Calculated properties

| Formula | Symmetry | Functional | Heat of formation [eV/atom] |
|---|---|---|---|
| ordered Hg0.5Zn0.5O | No. 65 | DFT-PBE | -0.78 |